Calculated properties

| compound | space group | case | theory | remark | result |
|---|---|---|---|---|---|
| InAlBi<sub>2</sub> intermetallic | I-42d, tetragonal | Ge substitutional on In (Ge<sub>In</sub>), 1 in 8 | HSE06 | - | calculated energy gap between occupied and unoccupied states 0.000 eV |
| beta′-molybdenum trioxide | - | Mn substitutional on Mo (Mn<sub>Mo</sub>) (4-fold site), 1 in 8 | HSE06 | - | calculated energy gap between occupied and unoccupied states 1.864 eV; net magnetic moment of the simulation cell (spin only) 1 μB; max. atomic spin moment m<sub>s</sub> 1.477 μB |
| AgZn<sub>2</sub>GaSe<sub>4</sub> (silver zinc gallium selenide) | Pm, monoclinic | - | MS1 | - | calculated energy gap between occupied and unoccupied states 0.060 eV |
| Ta<sub>3</sub>Al<sub>2</sub>C (tantalum aluminum carbide) | P4<sub>1</sub>32, cubic | Sn substitutional on Al (Sn<sub>Al</sub>), 1 in 8 | r²SCAN | - | calculated energy gap between occupied and unoccupied states 0.000 eV |
| Ge<sub>15</sub>Si | P1, triclinic | neutral Ge vacancy defect (Vac<sub>Ge</sub>) (site 8 of 15), 32-atom cell | BEEF-vdW | - | calculated energy gap between occupied and unoccupied states 0.000 eV |
| AcZn2VN4 | I-42m | neutral Zn-on-N antisite, 32-atom cell | HSE06 | - | calculated energy gap between occupied and unoccupied states 0.597 eV; net magnetic moment of the simulation cell (spin only) 1 μB; max. atomic spin moment m<sub>s</sub> 0.812 μB |
| MgMn<sub>2</sub>SnO<sub>6</sub> (magnesium manganese tin oxide) | R3, rhombohedral | neutral Sn-on-Mn antisite (Sn<sub>Mn</sub>) (site 1 of 2), 40-atom cell | HSE06 | - | calculated energy gap between occupied and unoccupied states 1.199 eV; net magnetic moment of the simulation cell (spin only) 29 μB; max. atomic spin moment m<sub>s</sub> 4.260 μB |
| strontium orthostannate | Cmce, orthorhombic | Rb substitutional on Sr (Rb<sub>Sr</sub>), 1 in 8 | r²SCAN | - | calculated energy gap between occupied and unoccupied states 0.745 eV |
| Nb<sub>3</sub>Ga<sub>2</sub>C (niobium gallium carbide) | P4<sub>1</sub>32, cubic | vanadium substitutional on Nb, 1 in 12 | HSE06 | doubtful: the cell isn't fully relaxed | calculated energy gap between occupied and unoccupied states 0.000 eV |
| Bi<sub>3</sub>GaO<sub>6</sub> (bismuth gallium oxide) | P2<sub>1</sub>/c, monoclinic | N substitutional on O (N<sub>O</sub>) (site 2 of 3), 1 in 24 | HSE06 | - | calculated energy gap between occupied and unoccupied states 1.473 eV; net magnetic moment of the simulation cell (spin only) 1 μB; max. atomic spin moment m<sub>s</sub> 0.415 μB |
| RbEuS2O8 | C2/c | Br substituting for O (site 2 of 4), 1 in 32 | HSE06 | - | calculated energy gap between occupied and unoccupied states 0.038 eV; net magnetic moment of the simulation cell (spin only) 25 μB; max. atomic spin moment m<sub>s</sub> 6.253 μB |
| KTlTe5 | Cm | Ca substituting for K, 1 in 4 | HSE06 | - | calculated energy gap between occupied and unoccupied states 0.000 eV |
| kesterite Cu2ZnSnSe4 | I-4 | - | PBEsol+U | - | calculated energy gap between occupied and unoccupied states 0.132 eV |
| stannite-type Cu<sub>2</sub>HgGeS<sub>4</sub> | - | Pb substitutional on Hg (Pb<sub>Hg</sub>), 1 in 4 | r2SCAN+rVV10 | - | calculated energy gap between occupied and unoccupied states 0.126 eV |
| LaGaOSe<sub>2</sub> | Pca2<sub>1</sub>, orthorhombic | neutral O vacancy defect (Vac<sub>O</sub>), 40-atom cell | GW (G0W0@r2SCAN) | - | calculated energy gap between occupied and unoccupied states 1.048 eV |
| chalcopyrite cadmium tin arsenide | - | Sb substitutional on As (Sb<sub>As</sub>), 1 in 16 | HSE06 | - | calculated energy gap between occupied and unoccupied states 0.175 eV |
| GaAl5N6 | P3m1 | neutral N vacancy (site 6 of 6), 48-atom cell | PBEsol | - | calculated energy gap between occupied and unoccupied states 0.000 eV |
| Sn<sub>3</sub>GeO<sub>8</sub> | C222, orthorhombic | neutral Sn vacancy defect (Vac<sub>Sn</sub>) (site 1 of 2), 36-atom cell | HISS | - | calculated energy gap between occupied and unoccupied states 1.717 eV; net magnetic moment of the simulation cell (spin only) 4 μB; max. atomic spin moment m<sub>s</sub> 0.821 μB |
| silver aluminum sulfide | P3m1, trigonal | Bi substitutional on Ag (Bi<sub>Ag</sub>), 1 in 9 | GW (G0W0@r2SCAN) | - | calculated energy gap between occupied and unoccupied states 0.734 eV |
| Sc<sub>3</sub>In<sub>2</sub>Al<sub>3</sub>N<sub>8</sub> (scandium indium aluminum nitride) | P2/m, monoclinic | neutral N interstitial (N<sub>i</sub>), 32-atom cell | HSE06 | - | calculated energy gap between occupied and unoccupied states 1.036 eV; net magnetic moment of the simulation cell (spin only) 1 μB; max. atomic spin moment m<sub>s</sub> 0.240 μB |
| Li<sub>2</sub>BaNb<sub>2</sub>O<sub>7</sub> (lithium barium niobium oxide) | I4/mmm, tetragonal | neutral Nb-on-Li antisite (Nb<sub>Li</sub>), 24-atom cell | DD-RSH-CAM | - | calculated energy gap between occupied and unoccupied states 0.000 eV |
| SrZnSb<sub>2</sub> (strontium zinc antimonide) | I4/mmm, tetragonal | - | TM | - | calculated energy gap between occupied and unoccupied states 0.000 eV |
| SnGe<sub>2</sub>Si<sub>3</sub>N<sub>8</sub> | Imm2, orthorhombic | neutral N vacancy defect (Vac<sub>N</sub>) (next to 2 Ge and 2 Si), 28-atom cell | r²SCAN | - | calculated energy gap between occupied and unoccupied states 0.000 eV |
| LiLa2FeO6 | R-3 | Br substituting for Fe, 1 in 4 | r2SCAN+rVV10 | not the ground state | calculated energy gap between occupied and unoccupied states 0.466 eV |
| Mo<sub>3</sub>SnS<sub>5</sub>Se<sub>3</sub> | P3m1, trigonal | neutral S vacancy defect (Vac<sub>S</sub>) (site 4 of 5), 36-atom cell | rVV10 | doubtful: the cells may differ in a second way, such as a distortion that only some of them made, so their differences needn't come from the stated change | calculated energy gap between occupied and unoccupied states 0.025 eV |
| K<sub>2</sub>Cu<sub>3</sub>Se<sub>4</sub>O<sub>12</sub> | P-1, triclinic | neutral Cu vacancy defect (Vac<sub>Cu</sub>) (site 1 of 2), 42-atom cell | HSE06 | - | calculated energy gap between occupied and unoccupied states 1.476 eV; net magnetic moment of the simulation cell (spin only) 3 μB; max. atomic spin moment m<sub>s</sub> 0.779 μB |
| Ga<sub>3</sub>Al<sub>5</sub>N<sub>7</sub>P | P3m1, trigonal | neutral Al-on-Ga antisite (Al<sub>Ga</sub>) (site 1 of 3), 48-atom cell | r²SCAN | - | calculated energy gap between occupied and unoccupied states 0.000 eV |
| Pb<sub>3</sub>Ga<sub>3</sub>Ge<sub>2</sub>SbO<sub>14</sub> | P321, trigonal | Cu substitutional on Pb (Cu<sub>Pb</sub>), 1 in 6 | HSE06 | - | calculated energy gap between occupied and unoccupied states 2.807 eV; net magnetic moment of the simulation cell (spin only) 1 μB; max. atomic spin moment m<sub>s</sub> 0.757 μB |
| nickel stannate | R3c, rhombohedral | Cu substitutional on Ni (Cu<sub>Ni</sub>), 1 in 8 | HSE06 | - | calculated energy gap between occupied and unoccupied states 2.480 eV; net magnetic moment of the simulation cell (spin only) 1 μB; max. atomic spin moment m<sub>s</sub> 1.699 μB |
| ScRhZn<sub>4</sub> intermetallic | F-43m, cubic | neutral Rh vacancy defect (Vac<sub>Rh</sub>), 24-atom cell | r2SCAN+D3(BJ)-ATM | - | calculated energy gap between occupied and unoccupied states 0.000 eV |
| MgV2O5 | Cmcm | Cd substituting for V, 25% Cd | HSE06 | - | calculated energy gap between occupied and unoccupied states 0.224 eV; net magnetic moment of the simulation cell (spin only) 1 μB; max. atomic spin moment m<sub>s</sub> 0.980 μB |
| LiAg<sub>3</sub>Cl<sub>4</sub> (lithium silver chloride) | I-42m, tetragonal | S substitutional on Cl (S<sub>Cl</sub>), 6.25% S | optB88-vdW | - | calculated energy gap between occupied and unoccupied states 0.000 eV |